compound; case; functional; remark; result
methylated amorphous SiO₂ with 2.8 × 10¹⁴ Si-CH₃/cm² and 1.4 × 10¹⁴ OH/cm² (SiOCH model); reaction O-H* + SiCl4 → O-SiCl3* + HCl, supercell area 1.45 nm², p_gas = 10 Pa; transition-state theory on optB88-vdW//r2SCAN+rVV10; "r2SCAN+rVV10 missed its lab check on sticking probabilities; one patch of a glass that a learned potential made; the slab may have a lower form"; "lg(r_net / s⁻¹) per site, competing pathways excluded, T = 150 °C -5.7; lg(r_net / s⁻¹) per site, competing pathways excluded, T = 250 °C -4.7; lg(r_net / s⁻¹) per site, competing pathways excluded, T = 350 °C -4.0; lg(r_net / s⁻¹) per site, competing pathways excluded, T = 450 °C -3.5"
amorphous InGaZnO4 (cooled at 3 K/ps); "O atom (bonded to 2 In, 1 Ga and 1 Zn; 3.52 Å from the defect) at interstitial H (charge -1; as H on metal; nearest metals In at 1.9 Å, In at 2.0 Å, Ga at 2.7 Å, Ga at 2.8 Å and Zn at 3.0 Å)"; r2SCAN; "not checked against measurements; a learned potential made the glass; usually not the lowest form at this charge; without the cell's charged background, about 0.2 eV higher per unit of positive charge; with the core hole its sign may differ"; "O 1s BE shift (initial state only) vs. mean O BE of the defect-free film -0.27 eV; initial-state O 1s core-level binding energy shift relative to the same atom in the defect-free structure -0.19 eV"